Computed values

[transition-state theory on ωB97M-V//r2SCAN+rVV10] amorphous HfO2 surface with an OH density of 6.7 nm⁻², reaction O-H* + HfCpCl3 → O-HfCl3* + CpH (HfCpCl3 = trichloro(cyclopentadienyl)hafnium) at a full inhibitor layer of acetylacetone (enol) (bound by Hacac + OH* → C5H7O2* + H2O; 3.3 per nm²), less one molecule per cell,, A = 1.19 nm², P = 10 Pa (remark: not checked against measurements; one patch of a glass that a learned potential made; with estimated vibrations): log10 k_fwd (k_fwd in s⁻¹, adsorbed reactant) at 250 °C = -1.5